DFT results

PBEsol + Boltzmann transport with a constant relaxation time run on FeTaP (space group Pnma), r2SCAN cell and atomic positions, with c > a > b (remark: the same calculation in r2SCAN missed its lab check on Hall coefficients for a constant mean free path) finished: weak-field ordinary Hall coefficient at 295 K with the magnetic field along the a axis = -8.77 ×10⁻¹⁰ m³/C, ordinary Hall coefficient for B ∥ b and ω_cτ ≪ 1 at 295 K (R_H < 0 for electrons) = -0.510 ×10⁻¹⁰ m³/C, low-field ordinary Hall coeff. (295 K, B ∥ c, n-type negative) = -15.2 ×10⁻¹⁰ m³/C, low-field ordinary Hall constant at 295 K, averaged over field directions (positive if hole-like) = -8.17 ×10⁻¹⁰ m³/C
r²SCAN + Boltzmann transport with electron-phonon scattering run on B20-type RhGe (remark: this method missed its lab check on Hall coefficients for a constant mean free path) finished: ordinary R_H at 295 K (low-field limit, negative if electron-like) = -9.72 ×10⁻¹⁰ m³/C, Hall mobility limited by electron-phonon scattering at T = 295 K = 17 cm2/V·s
r²SCAN + Boltzmann transport with a constant relaxation time run on eta2-AlCu (space group C2/m), r2SCAN-relaxed structure, b < c < a (remark: this method missed its lab check on Hall coefficients for a constant mean free path) finished: low-field ordinary Hall constant at 295 K, averaged over field directions (positive if hole-like) = 0.768 ×10⁻¹⁰ m³/C
PBEsol + Boltzmann transport with a constant mean free path run on RhNiAs (space group P4/nmm), cell and coordinates from the r²SCAN meta-GGA (remark: the same calculation in r2SCAN missed its lab check) finished: weak-field ordinary Hall coefficient at 295 K with the magnetic field along the a axis = -3.99 ×10⁻¹⁰ m³/C, low-field ordinary Hall coeff. (295 K, B ∥ c, n-type negative) = 1.04 ×10⁻¹⁰ m³/C, low-field ordinary Hall constant at 295 K, averaged over field directions (positive if hole-like) = -2.31 ×10⁻¹⁰ m³/C
r²SCAN + Boltzmann transport with a constant relaxation time run on Pb2Mg2Ba (space group P4/nmm), cell and coordinates from the r²SCAN meta-GGA (remark: this method missed its lab check on Hall coefficients for a constant mean free path; the mean Hall coefficient's sign depends on the scattering that is assumed; so anisotropic that a polycrystal's value can lie far from the mean; numerically unsure, as it hardly conducts in one direction) finished: weak-field ordinary Hall coefficient at 295 K with the magnetic field along the a axis = -5.87 ×10⁻¹⁰ m³/C, low-field ordinary Hall coeff. (295 K, B ∥ c, n-type negative) = 0.635 ×10⁻¹⁰ m³/C, low-field ordinary Hall constant at 295 K, averaged over field directions (positive if hole-like) = -3.70 ×10⁻¹⁰ m³/C
HSE06 + Boltzmann transport with a constant relaxation time run on CuHfSi (space group Pnma), r2SCAN cell and atomic positions, with c > a > b (remark: the same calculation in r2SCAN missed its lab check on Hall coefficients for a constant mean free path) finished: weak-field ordinary Hall coefficient at 295 K with the magnetic field along the a axis = 4.11 ×10⁻¹⁰ m³/C, ordinary Hall coefficient for B ∥ b and ω_cτ ≪ 1 at 295 K (R_H < 0 for electrons) = 3.97 ×10⁻¹⁰ m³/C, low-field ordinary Hall coeff. (295 K, B ∥ c, n-type negative) = 3.08 ×10⁻¹⁰ m³/C, low-field ordinary Hall constant at 295 K, averaged over field directions (positive if hole-like) = 3.72 ×10⁻¹⁰ m³/C
RPBE + Boltzmann transport with electron-phonon scattering run on AlB2-type MgB2 (remark: the same calculation in r2SCAN missed its lab check on Hall coefficients for a constant mean free path) finished: weak-field ordinary Hall coefficient at 295 K with the magnetic field along the a axis = -0.477 ×10⁻¹⁰ m³/C, low-field ordinary Hall coeff. (295 K, B ∥ c, n-type negative) = 1.70 ×10⁻¹⁰ m³/C, low-field ordinary Hall constant at 295 K, averaged over field directions (positive if hole-like) = 0.249 ×10⁻¹⁰ m³/C, phonon-limited μ_H at 295 K (from directional averages) = 3.8 cm2/V·s
LAK + Boltzmann transport with a constant relaxation time run on CaSb2 (space group P2_1/m), r2SCAN cell and atomic positions, with c > a > b (remark: the same calculation in r2SCAN missed its lab check on Hall coefficients for a constant mean free path; without dispersion, so weakly bound layers or chains may lie too far apart; a component's sign depends on the scattering that is assumed; so anisotropic that a polycrystal's value can lie far from the mean) finished: low-field ordinary Hall constant at 295 K, averaged over field directions (positive if hole-like) = 27.2 ×10⁻¹⁰ m³/C
LAK + Boltzmann transport with a constant relaxation time run on TlPd2Li (space group I4/mmm), cell and coordinates from the r²SCAN meta-GGA (remark: the same calculation in r2SCAN missed its lab check on Hall coefficients for a constant mean free path; the mean Hall coefficient's sign depends on the scattering that is assumed; so anisotropic that a polycrystal's value can lie far from the mean) finished: weak-field ordinary Hall coefficient at 295 K with the magnetic field along the a axis = -0.998 ×10⁻¹⁰ m³/C, low-field ordinary Hall coeff. (295 K, B ∥ c, n-type negative) = 0.707 ×10⁻¹⁰ m³/C, low-field ordinary Hall constant at 295 K, averaged over field directions (positive if hole-like) = -0.430 ×10⁻¹⁰ m³/C
PBEsol + Boltzmann transport with a constant relaxation time run on CsCl-type TlY (space group Pm-3m), cell and coordinates from the r²SCAN meta-GGA (remark: the same calculation in r2SCAN missed its lab check on Hall coefficients for a constant mean free path) finished: ordinary R_H at 295 K (low-field limit, negative if electron-like) = -10.2 ×10⁻¹⁰ m³/C
HSE06 + Boltzmann transport with a constant relaxation time run on Ba3Pt4Al4 (space group Cmcm), r2SCAN structure, axes b < a < c (remark: the same calculation in r2SCAN missed its lab check on Hall coefficients for a constant mean free path) finished: weak-field ordinary Hall coefficient at 295 K with the magnetic field along the a axis = -8.46 ×10⁻¹⁰ m³/C, ordinary Hall coefficient for B ∥ b and ω_cτ ≪ 1 at 295 K (R_H < 0 for electrons) = -10.1 ×10⁻¹⁰ m³/C, low-field ordinary Hall coeff. (295 K, B ∥ c, n-type negative) = 1.42 ×10⁻¹⁰ m³/C, low-field ordinary Hall constant at 295 K, averaged over field directions (positive if hole-like) = -5.71 ×10⁻¹⁰ m³/C
r²SCAN + Boltzmann transport with a constant mean free path run on breithauptite (NiSb) (space group P63/mmc), r2SCAN structure (remark: this method missed its lab check; the mean Hall coefficient's sign depends on the scattering that is assumed; the bands' parts of the mean Hall coefficient nearly cancel, so unequal scattering could change even its sign) finished: weak-field ordinary Hall coefficient at 295 K with the magnetic field along the a axis = 0.639 ×10⁻¹⁰ m³/C, low-field ordinary Hall coeff. (295 K, B ∥ c, n-type negative) = -0.994 ×10⁻¹⁰ m³/C, low-field ordinary Hall constant at 295 K, averaged over field directions (positive if hole-like) = 0.095 ×10⁻¹⁰ m³/C
HSE06 + Boltzmann transport with a constant mean free path run on AgSr (space group Pnma), r2SCAN-relaxed structure, b < c < a (remark: the same calculation in r2SCAN missed its lab check) finished: weak-field ordinary Hall coefficient at 295 K with the magnetic field along the a axis = 3.46 ×10⁻¹⁰ m³/C, ordinary Hall coefficient for B ∥ b and ω_cτ ≪ 1 at 295 K (R_H < 0 for electrons) = -2.43 ×10⁻¹⁰ m³/C, low-field ordinary Hall coeff. (295 K, B ∥ c, n-type negative) = -0.117 ×10⁻¹⁰ m³/C, low-field ordinary Hall constant at 295 K, averaged over field directions (positive if hole-like) = 0.303 ×10⁻¹⁰ m³/C
HSE06 + Boltzmann transport with a constant mean free path run on L12 NbZn3 (space group Pm-3m), r2SCAN structure (remark: the same calculation in r2SCAN missed its lab check; the mean Hall coefficient's sign depends on the scattering that is assumed) finished: ordinary R_H at 295 K (low-field limit, negative if electron-like) = 0.668 ×10⁻¹⁰ m³/C
r²SCAN+SOC + Boltzmann transport with a constant relaxation time run on GaMgY (space group P-62m), cell and coordinates from the r²SCAN meta-GGA (remark: the same calculation in r2SCAN missed its lab check on Hall coefficients for a constant mean free path; the mean Hall coefficient's sign depends on the scattering that is assumed; so anisotropic that a polycrystal's value can lie far from the mean) finished: weak-field ordinary Hall coefficient at 295 K with the magnetic field along the a axis = -34.4 ×10⁻¹⁰ m³/C, low-field ordinary Hall coeff. (295 K, B ∥ c, n-type negative) = 228 ×10⁻¹⁰ m³/C, low-field ordinary Hall constant at 295 K, averaged over field directions (positive if hole-like) = 53.0 ×10⁻¹⁰ m³/C
LAK + Boltzmann transport with a constant mean free path run on Ga3Pt5 (space group Cmmm), r²SCAN meta-GGA geometry, axes labelled b, a, c from longest to shortest (remark: the same calculation in r2SCAN missed its lab check; the lattice has imaginary phonons at 295 K in one or more functionals; so anisotropic that a polycrystal's value can lie far from the mean) finished: weak-field ordinary Hall coefficient at 295 K with the magnetic field along the a axis = -3.99 ×10⁻¹⁰ m³/C, ordinary Hall coefficient for B ∥ b and ω_cτ ≪ 1 at 295 K (R_H < 0 for electrons) = -2.82 ×10⁻¹⁰ m³/C, low-field ordinary Hall coeff. (295 K, B ∥ c, n-type negative) = -2.11 ×10⁻¹⁰ m³/C, low-field ordinary Hall constant at 295 K, averaged over field directions (positive if hole-like) = -2.97 ×10⁻¹⁰ m³/C
HSE06 + Boltzmann transport with a constant mean free path run on L12 Rh3Ta, cell and coordinates from the r²SCAN meta-GGA (remark: the same calculation in r2SCAN missed its lab check) finished: ordinary R_H at 295 K (low-field limit, negative if electron-like) = 1.19 ×10⁻¹⁰ m³/C
PBEsol + Boltzmann transport with a constant relaxation time run on Al3Ga2Ba3 (space group P6_3/mmc), cell and coordinates from the r²SCAN meta-GGA (remark: the same calculation in r2SCAN missed its lab check on Hall coefficients for a constant mean free path; a component's sign depends on the scattering that is assumed) finished: weak-field ordinary Hall coefficient at 295 K with the magnetic field along the a axis = 3.52 ×10⁻¹⁰ m³/C, low-field ordinary Hall coeff. (295 K, B ∥ c, n-type negative) = -5.07 ×10⁻¹⁰ m³/C, low-field ordinary Hall constant at 295 K, averaged over field directions (positive if hole-like) = 0.654 ×10⁻¹⁰ m³/C
LAK + Boltzmann transport with a constant mean free path run on RhBaGe3 (space group I4mm), cell and coordinates from the r²SCAN meta-GGA (remark: the same calculation in r2SCAN missed its lab check; a component's sign depends on the scattering that is assumed) finished: weak-field ordinary Hall coefficient at 295 K with the magnetic field along the a axis = -0.961 ×10⁻¹⁰ m³/C, low-field ordinary Hall coeff. (295 K, B ∥ c, n-type negative) = 2.50 ×10⁻¹⁰ m³/C, low-field ordinary Hall constant at 295 K, averaged over field directions (positive if hole-like) = 0.191 ×10⁻¹⁰ m³/C
HSE06 + Boltzmann transport with a constant mean free path run on BaPtSi3 (space group I4mm), r2SCAN structure (remark: the same calculation in r2SCAN missed its lab check) finished: weak-field ordinary Hall coefficient at 295 K with the magnetic field along the a axis = 0.914 ×10⁻¹⁰ m³/C, low-field ordinary Hall coeff. (295 K, B ∥ c, n-type negative) = 3.25 ×10⁻¹⁰ m³/C, low-field ordinary Hall constant at 295 K, averaged over field directions (positive if hole-like) = 1.69 ×10⁻¹⁰ m³/C
r²SCAN+SOC + Boltzmann transport with a constant relaxation time run on AuLi2Sb (space group F-43m), cell and coordinates from the r²SCAN meta-GGA (remark: the same calculation in r2SCAN missed its lab check on Hall coefficients for a constant mean free path; the lattice has imaginary phonons at 295 K in one or more functionals) finished: ordinary R_H at 295 K (low-field limit, negative if electron-like) = -73.4 ×10⁻¹⁰ m³/C
PBEsol + Boltzmann transport with a constant mean free path run on Zn3Au6Sr2 (space group R-3c), cell and coordinates from the r²SCAN meta-GGA (remark: the same calculation in r2SCAN missed its lab check; the mean Hall coefficient's sign depends on the scattering that is assumed) finished: weak-field ordinary Hall coefficient at 295 K with the magnetic field along the a axis = -2.63 ×10⁻¹⁰ m³/C, low-field ordinary Hall coeff. (295 K, B ∥ c, n-type negative) = 2.84 ×10⁻¹⁰ m³/C, low-field ordinary Hall constant at 295 K, averaged over field directions (positive if hole-like) = -0.811 ×10⁻¹⁰ m³/C
PBEsol + Boltzmann transport with a constant relaxation time run on In4PtSr (space group Cmcm), after r2SCAN structural relaxation, unit cell with a < c < b (remark: the same calculation in r2SCAN missed its lab check on Hall coefficients for a constant mean free path; a component's sign depends on the scattering that is assumed) finished: weak-field ordinary Hall coefficient at 295 K with the magnetic field along the a axis = 0.753 ×10⁻¹⁰ m³/C, ordinary Hall coefficient for B ∥ b and ω_cτ ≪ 1 at 295 K (R_H < 0 for electrons) = 0.428 ×10⁻¹⁰ m³/C, low-field ordinary Hall coeff. (295 K, B ∥ c, n-type negative) = 3.00 ×10⁻¹⁰ m³/C, low-field ordinary Hall constant at 295 K, averaged over field directions (positive if hole-like) = 1.40 ×10⁻¹⁰ m³/C
PBEsol + Boltzmann transport with a constant mean free path run on Rh2LaB2C (space group I4/mmm), cell and coordinates from the r²SCAN meta-GGA (remark: the same calculation in r2SCAN missed its lab check) finished: weak-field ordinary Hall coefficient at 295 K with the magnetic field along the a axis = 1.83 ×10⁻¹⁰ m³/C, low-field ordinary Hall coeff. (295 K, B ∥ c, n-type negative) = 2.86 ×10⁻¹⁰ m³/C, low-field ordinary Hall constant at 295 K, averaged over field directions (positive if hole-like) = 2.17 ×10⁻¹⁰ m³/C
PBEsol + Boltzmann transport with a constant relaxation time run on CoSn-type PbRh, cell and coordinates from the r²SCAN meta-GGA (remark: the same calculation in r2SCAN missed its lab check on Hall coefficients for a constant mean free path; so anisotropic that a polycrystal's value can lie far from the mean) finished: weak-field ordinary Hall coefficient at 295 K with the magnetic field along the a axis = 2.56 ×10⁻¹⁰ m³/C, low-field ordinary Hall coeff. (295 K, B ∥ c, n-type negative) = -12.3 ×10⁻¹⁰ m³/C, low-field ordinary Hall constant at 295 K, averaged over field directions (positive if hole-like) = -2.40 ×10⁻¹⁰ m³/C
r²SCAN+SOC + Boltzmann transport with a constant mean free path run on L21 AlHfNi2, cell and coordinates from the r²SCAN meta-GGA (remark: the same calculation in r2SCAN missed its lab check; the mean Hall coefficient's sign depends on the scattering that is assumed) finished: ordinary R_H at 295 K (low-field limit, negative if electron-like) = -0.026 ×10⁻¹⁰ m³/C
r²SCAN + Boltzmann transport with a constant mean free path run on B2 GaRu, cell and coordinates from the r²SCAN meta-GGA (remark: this method missed its lab check) finished: ordinary R_H at 295 K (low-field limit, negative if electron-like) = 1.45 ×10⁻¹⁰ m³/C
PBEsol + Boltzmann transport with a constant mean free path run on L10 IrNb, cell and coordinates from the r²SCAN meta-GGA (remark: the same calculation in r2SCAN missed its lab check; the lattice has imaginary phonons at 295 K in one or more functionals) finished: weak-field ordinary Hall coefficient at 295 K with the magnetic field along the a axis = 0.883 ×10⁻¹⁰ m³/C, low-field ordinary Hall coeff. (295 K, B ∥ c, n-type negative) = 0.292 ×10⁻¹⁰ m³/C, low-field ordinary Hall constant at 295 K, averaged over field directions (positive if hole-like) = 0.686 ×10⁻¹⁰ m³/C
HSE06 + Boltzmann transport with a constant relaxation time run on In9Ni2K (space group P6/mmm), cell and coordinates from the r²SCAN meta-GGA (remark: the same calculation in r2SCAN missed its lab check on Hall coefficients for a constant mean free path; a component's sign depends on the scattering that is assumed) finished: weak-field ordinary Hall coefficient at 295 K with the magnetic field along the a axis = 4.13 ×10⁻¹⁰ m³/C, low-field ordinary Hall coeff. (295 K, B ∥ c, n-type negative) = 5.27 ×10⁻¹⁰ m³/C, low-field ordinary Hall constant at 295 K, averaged over field directions (positive if hole-like) = 4.51 ×10⁻¹⁰ m³/C
r²SCAN+SOC + Boltzmann transport with a constant mean free path run on Zn12Y (space group I4/mmm), cell and coordinates from the r²SCAN meta-GGA (remark: the same calculation in r2SCAN missed its lab check; the mean Hall coefficient's sign depends on the scattering that is assumed) finished: weak-field ordinary Hall coefficient at 295 K with the magnetic field along the a axis = -0.482 ×10⁻¹⁰ m³/C, low-field ordinary Hall coeff. (295 K, B ∥ c, n-type negative) = 4.47 ×10⁻¹⁰ m³/C, low-field ordinary Hall constant at 295 K, averaged over field directions (positive if hole-like) = 1.17 ×10⁻¹⁰ m³/C
PBEsol + Boltzmann transport with a constant mean free path run on 1T-HfTe2 (space group P-3m1), r2SCAN structure (remark: the same calculation in r2SCAN missed its lab check; without dispersion, so weakly bound layers or chains may lie too far apart; it has a gap, or nearly one, in some functional, so may be no metal; the lattice has imaginary phonons at 295 K in one or more functionals; the mean Hall coefficient's sign depends on the scattering that is assumed; so anisotropic that a polycrystal's value can lie far from the mean) finished: weak-field ordinary Hall coefficient at 295 K with the magnetic field along the a axis = -115 ×10⁻¹⁰ m³/C, low-field ordinary Hall coeff. (295 K, B ∥ c, n-type negative) = 20.0 ×10⁻¹⁰ m³/C, low-field ordinary Hall constant at 295 K, averaged over field directions (positive if hole-like) = -69.8 ×10⁻¹⁰ m³/C
PBEsol + Boltzmann transport with a constant mean free path run on Y3AlC (space group Pm-3m), r2SCAN structure (remark: the same calculation in r2SCAN missed its lab check; its Fermi surface is small, so slight doping could change this greatly) finished: ordinary R_H at 295 K (low-field limit, negative if electron-like) = -85.9 ×10⁻¹⁰ m³/C